Formula	Space group	Theory	Result
magnesium gallium sulfide (Mg2Ga2S5)	P-3m1	r2SCAN+rVV10	electron density of states mass 0.26 m_e; effective density of conduction states at 300 K 3.3e+18 per cm³; distance to the next conduction band 0.28 eV; hole mass 2.1 m_e; hole density of states mass 4.5 m_e; effective density of valence states at 300 K 2.4e+20 per cm³
lithium gallium nitride (Li3GaN2)	Ia-3	DFT (r2SCAN)	electron density of states mass 0.35 m_e; effective density of conduction states at 300 K 5.3e+18 per cm³; distance to the next conduction band 0.12 eV; hole mass 1.2 m_e; hole density of states mass 3.9 m_e; effective density of valence states at 300 K 1.9e+20 per cm³
C18H18FNO	P-1	r2SCAN+rVV10	electron density of states mass 4.4 m_e; effective density of conduction states at 300 K 2.3e+20 per cm³; distance to the next conduction band 0.04 eV; hole density of states mass 15 m_e; effective density of valence states at 300 K 1.5e+21 per cm³; distance to the next valence band 0.09 eV
AlSbO3	R-3	r2SCAN+rVV10	electron density of states mass 4.2 m_e; effective density of conduction states at 300 K 2.2e+20 per cm³; distance to the next conduction band 1.01 eV; hole mass 0.69 m_e; hole density of states mass 0.66 m_e; effective density of valence states at 300 K 1.4e+19 per cm³
C24H30Cd2N2O10	P-1	r2SCAN+rVV10	electron density of states mass 6.2 m_e; effective density of conduction states at 300 K 3.8e+20 per cm³; distance to the next conduction band 0.00 eV; hole mass 13 m_e; hole density of states mass 7.1 m_e; effective density of valence states at 300 K 4.7e+20 per cm³
silver gallium sulfide (AgGaS2)	Pmn2_1	DFT (r2SCAN)	electron density of states mass 0.14 m_e; effective density of conduction states at 300 K 1.4e+18 per cm³; distance to the next conduction band 0.97 eV; hole mass 0.86 m_e; hole density of states mass 1.2 m_e; effective density of valence states at 300 K 3.4e+19 per cm³
rubidium chromium chloride (RbCrCl3)	C2/c	r2SCAN+U+rVV10	electron density of states mass 8.4 m_e; effective density of conduction states at 300 K 6.1e+20 per cm³; distance to the next conduction band of its spin 0.00 eV; distance to the conduction bottom of the other spin 0.02 eV; hole mass 12 m_e; hole density of states mass 7.6 m_e
Rb2Po	Fm-3m	r2SCAN+rVV10	electron density of states mass 0.27 m_e; effective density of conduction states at 300 K 3.6e+18 per cm³; distance to the next conduction band 2.75 eV; hole mass 11 m_e; hole density of states mass 24 m_e; effective density of valence states at 300 K 2.9e+21 per cm³